Relaxed structures from a DFT study of these cases:
- a Si dangling bond (backed by two Si and one Ge) with P in place of the Si near the interface of SiO2 on Si0.5Ge0.5(001) strained to Si
- a Si dangling bond (backed by two Si and one Ge) near the interface of SiO2 on Si0.5Ge0.5(001) strained to Si

They can include metastable forms and reference structures, such as a clean host or a free molecule. Learned potentials proposed many of the starting structures, and made any amorphous part.

A periodic cell (Ge44H5O69PSi88, charge +2), relaxed in r2SCAN:
207
Lattice="10.8886 0 0 0 10.8886 0 0.5626 0.159 30.5215" pbc="T T T"
O 2.877 8.149 0.144
O 8.356 2.696 0.27
Si 1.287 1.196 0.64
Si 4.375 4.137 0.591
Si 1.695 7.077 0.551
P 7.479 7.289 0.612
Si 3.973 9.3 0.589
Si 7.279 1.543 0.738
Si 9.057 9.019 0.731
Si 9.419 3.833 0.817
Si 2.805 5.394 1.864
Ge 0.113 8.207 1.936
Ge 5.703 8.202 1.907
Ge 5.699 2.793 2.027
Si 8.293 5.592 1.976
Si 2.817 10.866 1.965
Ge 0.118 2.652 2.116
Si 8.275 10.804 2.1
Ge 4.21 1.38 3.332
Ge 4.235 6.759 3.262
Si 1.536 4.075 3.369
Si 7.009 4.182 3.413
Ge 9.726 6.789 3.429
Si 1.482 9.545 3.375
Ge 9.645 1.267 3.497
Si 6.892 9.547 3.471
Si 2.889 8.176 4.712
Si 2.885 2.756 4.783
Si 8.326 2.773 4.811
Ge 0.186 5.385 4.846
Ge 5.562 5.435 4.825
Si 8.316 8.189 4.801
Ge 0.152 10.805 4.904
Ge 5.531 10.897 4.852
Ge 1.547 1.37 6.205
Ge 6.97 1.398 6.207
Si 4.199 4.083 6.211
Si 9.668 4.061 6.23
Ge 1.586 6.81 6.186
Ge 6.977 6.818 6.211
Si 4.159 9.512 6.193
Si 9.622 9.493 6.254
Ge 5.593 2.772 7.649
Si 2.882 5.422 7.646
Si 8.311 5.404 7.621
Ge 0.165 8.165 7.634
Ge 5.573 8.21 7.631
Si 2.848 10.849 7.63
Si 8.294 10.875 7.641
Ge 0.156 2.734 7.662
Ge 4.189 1.362 9.002
Si 1.55 4.077 9.036
Si 6.989 4.093 9.047
Ge 9.658 6.769 9.018
Si 1.517 9.524 9.038
Si 6.951 9.549 9.034
Ge 9.637 1.35 9.062
Ge 4.211 6.809 9.055
Si 8.302 8.17 10.401
Si 2.891 2.744 10.457
Si 8.305 2.755 10.488
Ge 5.613 5.42 10.484
Ge 11.044 5.385 10.461
Si 2.857 8.205 10.47
Ge 11.031 10.841 10.486
Ge 5.559 10.894 10.456
Si 9.601 9.48 11.818
Ge 1.565 1.356 11.854
Ge 6.914 1.405 11.881
Si 4.228 4.073 11.867
Si 9.668 4.071 11.882
Ge 1.546 6.775 11.854
Ge 7.013 6.816 11.874
Si 4.175 9.575 11.856
Ge 10.96 8.114 13.23
Ge 5.588 8.246 13.224
Si 8.224 10.804 13.189
Ge 11.072 2.725 13.286
Si 2.919 5.411 13.278
Si 8.35 5.418 13.309
Si 2.871 10.891 13.342
Ge 5.564 2.797 13.396
Ge 9.601 1.251 14.514
Ge 4.27 6.851 14.643
Si 1.465 9.443 14.563
Si 1.596 4.073 14.666
Si 6.922 9.542 14.686
Ge 4.174 1.397 14.836
Si 7.024 4.153 14.76
Ge 9.647 6.778 14.781
Si 10.938 10.722 15.878
Si 8.381 2.661 15.992
Si 2.804 8.17 15.99
Ge 11.137 5.38 16.119
Ge 5.824 5.719 16.147
Si 8.27 8.237 16.108
Si 3.028 2.996 16.249
Ge 5.622 10.887 16.199
O 1.082 0.907 16.556
Si 10.086 3.606 17.274
Si 7.32 1.166 17.449
Si 4.242 4.603 17.386
Si 1.835 6.583 17.425
Si 3.982 9.605 17.377
Si 9.45 9.752 17.4
Si 0.809 1.988 17.74
O 2.303 2.646 17.726
Ge 6.957 7.182 17.802
O 3.077 5.637 17.922
O 8.418 10.928 17.922
H 3.062 10.565 18.048
H 9.661 4.005 18.625
O 6.814 2.006 18.744
O 5.031 3.968 18.651
O 1.119 7.211 18.736
O 10.01 8.957 18.713
Si 5.348 8.561 18.915
O 11.22 1.162 19.04
Si 6.338 3.403 19.415
O 7.565 4.473 19.413
O 9.608 6.413 19.48
Si 10.649 7.669 19.482
Si 8.032 6.017 19.682
O 5.947 9.861 19.731
O 4.765 7.529 20.048
Si 10.944 1.229 20.639
O 5.873 3.119 20.913
O 9.353 1.183 20.996
O 11.055 8.14 20.968
O 0.702 2.614 21.122
Si 5.652 10.424 21.236
O 4.659 0.804 21.279
O 7.75 6.313 21.257
O 0.722 10.777 21.272
O 3.278 2.995 21.509
Si 4.569 7.679 21.662
Si 4.725 2.352 21.756
O 7.054 10.91 21.843
O 1.597 4.983 21.893
Si 10.946 9.446 21.924
Si 1.792 3.363 22.047
O 3.042 7.285 22.003
Si 8.609 0.269 22.126
O 4.946 9.21 22.054
O 9.364 9.725 22.157
O 5.529 6.682 22.481
Si 7.017 6.104 22.7
Si 2.336 6.082 22.825
O 6.98 4.55 23.165
O 5.212 2.517 23.291
O 0.785 9.164 23.327
O 1.511 2.827 23.542
O 8.749 0.993 23.555
O 3.487 5.254 23.61
O 1.357 6.69 23.949
O 7.719 6.963 23.876
Si 6.2 3.494 24.13
H 1.953 3.239 24.291
Si 0.672 8.048 24.488
O 10.032 7.71 24.797
Si 8.095 1.21 25.009
O 7.205 2.561 24.982
O 5.323 4.349 25.191
Si 3.91 5.12 25.152
Si 8.585 7.197 25.22
O 7.2 10.789 25.404
O 2.714 4.215 25.793
O 1.362 8.596 25.827
O 4.036 6.567 25.851
O 9.317 1.426 26.05
O 8.694 5.783 26.028
O 7.955 8.346 26.183
O 5.435 8.835 26.209
Si 6.89 9.544 26.401
H 2.783 10.612 26.422
O 0.768 2.652 26.702
Si 4.552 7.666 26.922
Si 2.136 9.42 26.977
Si 2.053 3.544 27.101
Si 10.156 2.213 27.172
O 9.372 3.599 27.532
Si 8.989 5.183 27.5
O 3.267 8.404 27.588
O 3.182 2.614 27.786
O 5.357 4.172 27.936
O 6.945 10.175 27.907
O 5.439 6.857 28.028
O 1.676 4.736 28.121
O 10.24 6.035 28.134
O 1.083 9.9 28.126
O 5.434 1.475 28.257
O 10.336 1.151 28.405
O 7.66 5.393 28.399
Si 4.61 2.842 28.493
Si 6.067 5.482 28.605
Si 6.195 0.234 28.966
Si 0.612 5.538 29.018
Si 10.972 10.711 29.097
O 9.847 9.68 29.694
O 1.435 6.731 29.751
O 5.125 10.218 29.797
O 7.279 0.9 29.969
H 2.404 2.162 30.075
O 4.392 3.141 30.085
O 10.9 4.518 30.116
O 5.753 5.399 30.212
O 0.85 0.264 30.463

A periodic cell (Ge44H5O69PSi88), relaxed in HSE06:
207
Lattice="10.8886 0 0 0 10.8886 0 0.5626 0.159 30.5215" pbc="T T T"
O 2.894 8.137 0.159
O 8.361 2.695 0.289
Si 4.388 4.144 0.629
Si 1.71 7.071 0.593
Si 3.982 9.286 0.632
Si 1.308 1.192 0.682
P 7.506 7.301 0.655
Si 7.281 1.547 0.773
Si 9.079 9.026 0.773
Si 9.417 3.828 0.856
Si 2.814 5.394 1.881
Ge 5.717 8.197 1.937
Ge 5.71 2.797 2.049
Si 8.305 5.592 2.006
Ge 0.13 8.202 1.957
Si 2.819 10.847 1.998
Ge 0.12 2.644 2.144
Si 8.27 10.804 2.109
Ge 4.243 6.755 3.295
Ge 4.213 1.376 3.355
Si 1.548 4.072 3.394
Si 7.02 4.186 3.449
Si 1.487 9.537 3.419
Ge 9.641 1.256 3.528
Ge 9.737 6.787 3.458
Si 6.902 9.547 3.498
Si 2.894 8.172 4.721
Si 2.895 2.755 4.789
Si 8.335 2.771 4.814
Ge 5.563 5.426 4.84
Si 8.326 8.191 4.805
Ge 0.193 5.377 4.858
Ge 0.153 10.804 4.918
Ge 5.532 10.892 4.864
Ge 1.555 1.375 6.221
Ge 6.977 1.399 6.221
Si 4.199 4.075 6.237
Si 9.669 4.054 6.247
Ge 1.594 6.809 6.204
Ge 6.985 6.82 6.223
Si 4.157 9.505 6.211
Si 9.623 9.487 6.275
Ge 5.599 2.767 7.645
Si 2.881 5.416 7.641
Si 8.311 5.398 7.61
Ge 0.167 8.164 7.628
Ge 5.582 8.21 7.626
Si 2.846 10.845 7.622
Si 8.296 10.87 7.632
Ge 0.162 2.734 7.659
Ge 4.191 1.353 9.004
Si 1.552 4.077 9.045
Ge 9.661 6.762 9.018
Si 1.519 9.523 9.04
Si 6.956 9.55 9.04
Ge 9.638 1.345 9.063
Si 6.995 4.09 9.051
Ge 4.213 6.806 9.057
Si 2.895 2.742 10.432
Ge 11.041 5.381 10.446
Si 2.86 8.207 10.446
Si 8.308 8.169 10.377
Ge 5.56 10.889 10.44
Si 8.309 2.753 10.466
Ge 5.614 5.414 10.463
Ge 11.03 10.837 10.468
Ge 1.57 1.354 11.841
Ge 1.545 6.779 11.841
Si 9.6 9.476 11.805
Si 4.172 9.572 11.846
Ge 6.919 1.401 11.872
Si 4.226 4.069 11.853
Si 9.666 4.066 11.873
Ge 7.015 6.816 11.856
Ge 11.074 2.726 13.247
Si 2.919 5.409 13.242
Ge 10.961 8.118 13.204
Ge 5.588 8.243 13.185
Si 8.226 10.797 13.163
Si 8.346 5.415 13.274
Si 2.87 10.885 13.312
Ge 5.56 2.793 13.365
Ge 9.613 1.244 14.488
Si 1.465 9.446 14.55
Si 1.597 4.072 14.634
Ge 4.271 6.849 14.614
Si 7.022 4.15 14.728
Si 6.915 9.535 14.659
Ge 4.171 1.391 14.817
Ge 9.64 6.778 14.751
Si 8.375 2.655 15.94
Si 10.935 10.717 15.853
Si 2.807 8.165 15.959
Ge 11.134 5.381 16.067
Ge 5.82 5.711 16.11
Si 8.253 8.226 16.07
Si 3.014 2.992 16.206
Ge 5.62 10.88 16.166
O 1.07 0.866 16.595
Si 10.078 3.606 17.216
Si 4.231 4.595 17.34
Si 9.431 9.743 17.345
Si 7.321 1.165 17.401
Si 1.831 6.573 17.379
Si 3.985 9.595 17.354
Si 0.798 2.003 17.715
O 2.288 2.655 17.69
Ge 6.943 7.175 17.778
O 3.07 5.63 17.889
O 8.417 10.928 17.886
H 3.069 10.55 18.034
O 5.024 3.966 18.613
H 9.639 4.016 18.56
O 6.818 2.013 18.701
O 1.105 7.195 18.695
O 9.996 8.944 18.66
Si 5.341 8.554 18.895
O 11.215 1.24 19.058
Si 6.328 3.4 19.37
O 7.551 4.471 19.413
Si 10.641 7.667 19.429
O 9.599 6.415 19.476
Si 8.021 6.018 19.659
O 5.94 9.849 19.73
O 4.766 7.535 20.051
Si 10.931 1.257 20.643
O 5.85 3.104 20.868
O 11.058 8.159 20.91
O 9.344 1.202 21.013
O 0.68 2.623 21.188
O 7.755 6.302 21.248
Si 5.648 10.417 21.223
O 4.651 0.793 21.275
O 0.706 10.793 21.252
O 3.266 2.98 21.516
Si 4.721 2.345 21.729
Si 4.582 7.682 21.657
O 7.047 10.911 21.834
O 1.607 4.98 21.928
Si 10.935 9.449 21.875
O 3.062 7.277 22.013
Si 8.601 0.261 22.116
Si 1.796 3.361 22.079
O 4.946 9.213 22.057
O 9.353 9.719 22.11
O 5.551 6.701 22.486
Si 7.034 6.107 22.691
Si 2.347 6.089 22.842
O 6.972 4.555 23.16
O 5.22 2.517 23.259
O 0.765 9.165 23.281
O 8.747 0.943 23.564
O 1.542 2.831 23.579
O 3.488 5.265 23.637
O 1.359 6.715 23.946
O 7.753 6.947 23.873
Si 6.198 3.487 24.11
H 1.968 3.257 24.327
Si 0.673 8.079 24.467
O 10.041 7.74 24.806
O 7.21 2.55 24.945
Si 8.1 1.202 25.011
O 5.315 4.316 25.183
Si 3.917 5.11 25.173
Si 8.6 7.208 25.226
O 7.199 10.799 25.438
O 2.715 4.223 25.818
O 1.383 8.659 25.777
O 4.071 6.554 25.861
O 9.326 1.451 26.033
O 8.729 5.806 26.042
O 7.952 8.358 26.171
O 5.439 8.831 26.238
Si 6.888 9.551 26.432
H 2.814 10.626 26.459
O 0.777 2.655 26.72
Si 4.556 7.657 26.942
Si 2.138 9.432 26.976
Si 2.056 3.55 27.132
Si 10.161 2.216 27.177
O 9.379 3.605 27.52
Si 9.005 5.192 27.516
O 3.25 8.385 27.567
O 3.193 2.629 27.805
O 5.374 4.164 27.948
O 6.934 10.18 27.93
O 5.432 6.845 28.046
O 1.665 4.736 28.14
O 1.064 9.897 28.101
O 10.251 6.03 28.159
O 5.421 1.467 28.284
O 10.329 1.133 28.384
O 7.66 5.401 28.383
Si 4.619 2.846 28.525
Si 6.073 5.474 28.629
Si 6.191 0.236 29.01
Si 0.614 5.534 29.063
Si 10.978 10.71 29.105
O 9.872 9.686 29.724
O 1.447 6.715 29.785
O 5.133 10.214 29.833
O 7.277 0.917 29.985
O 4.404 3.161 30.101
O 10.888 4.512 30.137
H 2.469 2.172 30.154
O 5.771 5.391 30.225
O 0.893 0.291 30.425
